Simulation summary

Q: What does r²SCAN+rVV10 give for the reaction Si-O + H2 → Si-H + H-O of one molecule with one Si-O bond in bond-switching model of amorphous SiO2 at normal density (reaction product at one 1.62 Å bond chosen for a low-energy saddle point, where the attacked Si had 4 O neighbours and the leaving O had 2 Si, its other bond lying at 122° to this one) (remark: the glass is a bond-switching model; the attacked bond doesn't fully break)?
A: The Bader charge on the attacked Si atom is 3.15 e, the Bader charge of the leaving oxygen is -1.53 e, the Bader effective charge of the attacking H atom from the molecule is -0.67 e and the net Bader charge on the transferring H is 0.70 e.

Task: estimate the DFT (r2SCAN) result for a defect pair of the hydrogen interstitial and oxygen replacing selenium in 2H-tungsten diselenide (space group P6_3/mmc) (2H polytype, at the measured lattice, charge +1, C3v symmetry, local vibrational mode: the highest of 4, mainly a stretch of O-H).
Answer: harmonic vibrational frequency 3624 cm^-1, harmonic LVM frequency ω after D-for-H substitution at the defect 2639 cm^-1 and harmonic vibrational frequency with ¹⁸O substituted for ¹⁶O at the defect O atom 3612 cm^-1

Task: estimate the optB88-vdW//rev-vdW-DF2 result for CH3OH(ads) → CH3(ads) + OH(ads) on F-covered Mo(321), initial F coverage 10.8 atoms nm⁻² (lateral cell area: 1.11 nm²) (remark: not checked against measurements).
Answer: reaction energy for separately adsorbed reactants and products -0.87 eV

Q: What does ωB97M-V/SMD//B3LYP-D4 give for the aqueous cleavage of the Si-O bond of Si(OSiH3)(OH)2-OSiH3 (a cluster model of SiO2) by acid hydrolysis with H3O⁺ (4 further explicit waters, etchant at 1 mol/L, associative path) (remark: this method missed its lab check; probably too high, as the hydronium must stay beside the bond)?
A: The ΔE_elec of TS3 relative to the reactant asymptote, Si-O bond rupture and 2 H transfers is 13.0 kJ mol⁻¹ and the E_elec(PC) rel. to isolated reactants is -25.6 kJ mol⁻¹.

Q: What does optB88-vdW//rev-vdW-DF2 give for SiH2I* on Si-terminated C54-TiSi2(111) with 1.7 preadsorbed C6H6* per nm² (lateral cell area: 1.82 nm²) (remark: the same calculation in rev-vdW-DF2 missed its lab check on clean surfaces)?
A: The formation energy relative to SiH4(g), HI(g) and H2(g) is -1.66 eV.

Task: estimate the DFT (r2SCAN) result for a Ga atom (neighbours O at 1.82, 1.83, 1.86 and 1.89 Å; nearest metal Ga at 2.90 Å; 4.24 Å from the defect) at an O vacancy with one H 2.5 Å away (charge 0; as H on metal; the missing O was bonded to 2 Ga and 1 Zn; the metals nearest to the vacant site are Ga at 1.7 Å, Ga at 1.8 Å, Zn at 2.4 Å, Ga at 2.9 Å and Ga at 3.1 Å) in gallium zinc oxide (amorphous, 5 Ga per 1 Zn) (remark: not checked against measurements; a learned potential made the glass; this method's Ga and In couplings were 30 to 70% too small in two measured radicals; the isotropic part lacks core polarization; this form is never the stable one in HSE06).
Answer: isotropic hyperfine parameter for ⁶⁹Ga 23.7 MHz, smallest-magnitude ⁶⁹Ga A-tensor principal value 21.6 MHz, principal ⁶⁹Ga hyperfine coupling constant of intermediate magnitude 22.3 MHz and principal value of A(⁶⁹Ga) with the largest magnitude 27.2 MHz

Task: estimate the optB88-vdW//rev-vdW-DF2 result for surface step Ta(N(CH3)2)4(NH2)* → Ta(N(CH3)2)3(NH2)* + N(CH3)2*, ε-TaN(10-11), N termination (remark: the same calculation in rev-vdW-DF2 missed its lab check).
Answer: E_a from the adsorbed reactant 0.40 eV

Q: What does LDA on r²SCAN+rVV10 geometries give for an unsupported (110) slab of rutile TiO2 (space group P42/mnm) containing 6 cation layers (2×1 in-plane supercell, bare slab, 1 Sr replacing Ti plus 1 O vacancy in a 38 Å² cell, dopants in the film's middle layers) (remark: not checked against measurements)?
A: The solution energy (taking up rock-salt SrO and giving off rutile TiO2) is 1.021 eV per Sr and the magnitude of the dopant-induced change in the vacuum potential step across the slab is 0.46 eV.

Q: What does DFT (r2SCAN) give for Te on As's site next to Zn on Ga's site in zinc-blende GaAs (space group F-43m) (charge 0, atom: Zn with 3 As at 2.41 Å and 1 Te at 2.68 Å, part of the defect)?
A: The ground-state Bader charge of Zn is 0.54 e.

Q: What does ωB97M-V/C-PCM//B3LYP-D4 give for the aqueous cleavage of the In-N bond of InF2(H2O)-NHIn(OH)2(H2O) (a cluster model of InN) by HF (3 further explicit waters, etchant at 1 mol/L, a path on which the metal first binds the new group) (remark: this method missed its lab check; the change with temperature is unreliable; the metal has fewer neighbors than in many solids, so may react far more easily than its film; the metal may hold too few waters; ωB97M-V's barriers on metals are below measured ones; forms with a further bridge, which can be much lower, were left out)?
A: The per-bond log10 TST rate (rate in s⁻¹) for 1 M etchant at T = 80 °C is 0.9.

Q: What does DFT (r2SCAN) give for cleavage through a sheet of interstitial Fe in the (10-10) plane of hexagonal aluminum nitride (space group P6_3mc) (B4 structure, planar density of iron atoms 1.62/nm², equivalent to 1 in 4 primitive cells of the plane, zero net cell charge, atomic layers 1.79 Å apart at the cleavage plane, each half ending in Al and N)?
A: The unrelaxed separation energy at an opening displacement of 0.25 Å is 0.482 J/m², the unrelaxed separation energy at an opening displacement of 0.45 Å is 1.185 J/m², the unrelaxed separation energy at an opening displacement of 0.65 Å is 1.913 J/m², the unrelaxed separation energy at an opening displacement of 0.9 Å is 2.721 J/m², the unrelaxed separation energy at an opening displacement of 1.4 Å is 3.862 J/m² and the unrelaxed separation energy at an opening displacement of 2.2 Å is 4.765 J/m².

Task: estimate the hybrid DFT (HSE06) result for a defect pair of nitrogen replacing oxygen and chlorine replacing oxygen in monoclinic zirconia (space group P2_1/c) (charge +1, spin 1/2, on the O site with 3 Zr at a mean 2.09 Å and the O site with 3 Zr at a mean 2.09 Å, about C1 symmetry, nucleus: O with 3 Zr at 2.10 to 2.13 Å, 2.72 Å from the atom with the most spin) (remark: this charge is never the stable one).
Answer: smallest-magnitude principal value of the ¹⁷O hyperfine tensor -11.5 MHz, ¹⁷O A-tensor eigenvalue of intermediate magnitude -11.8 MHz, principal component of A(¹⁷O) with the largest absolute value -30.3 MHz and core-polarization contribution to the ¹⁷O isotropic hyperfine coupling constant 5.01 MHz

Q: What does PBEsol ΔSCF on r²SCAN+rVV10 geometries give for a C atom (in C4H12NSi; bonded to 3 H and N; one of 2 alike) of the adsorbed product of the step SiMe2(NMe2)2 → SiMe2(NMe2)* + NMe2* on clean α-Al2O3(0001) (at a coverage of 0.73/nm²) (remark: not checked against measurements; the product may have lower forms)?
A: The C 1s XPS chemical shift vs. C bonded to 3 H and one N in gas-phase BDMADMS is -0.37 eV.

Q: What does HISS give for fluorine incorporated in place of oxygen in an amorphous InGaZnO4 network quenched at 270 kelvin per picosecond (fourfold O site in the pristine host, with Ga at 1.88 Å, In at 2.08 and 2.36 Å, and Zn at 2.28 Å) (remark: a learned potential made the glass; not checked against measurements; one site in one model; includes a lasting rearrangement of the glass)?
A: The Fermi level, counted upwards from the conduction band minimum, at which the ion takes two electrons and parts into a neutral O vacancy and a distant ion (charge +1) is 0.04 eV.

Task: estimate the r²SCAN+rVV10 result for the reaction Ge-Ge + H2S → Ge-SH + H-Ge of one molecule with one Ge-Ge bond in amorphous GeSe (at one 2.5 Å bond picked for a low product and as typical, with the attacked Ge bonded to 3 Se and 1 Ge, and the leaving Ge to 4 Ge at angles of 82°, 107° and 112° to the bond) (remark: not checked against measurements; a learned potential made the glass).
Answer: encounter complex energy relative to the infinitely separated molecule and glass 0.96 eV

Q: What does harmonic transition-state theory on rev-vdW-DF2 give for dissociation of adsorbed SiH2Cl2 into SiHCl2* and H* on Si-terminated TaSi2(10-12) bearing 3.9 N(CH3)2 per nm² (lateral cell area: 1.53 nm²) (remark: this method missed its lab check on clean surfaces' barriers; an adsorbed state may be short-lived; it may split as it lands; the layer rearranges into a higher form than its reference, and a lower one may exist; getting through the layer probably has a higher barrier)?
A: The 200 °C forward rate constant, log10(k/s⁻¹) is 9.8, the 300 °C forward rate constant, log10(k/s⁻¹) is 10.0 and the 400 °C forward rate constant, log10(k/s⁻¹) is 10.2.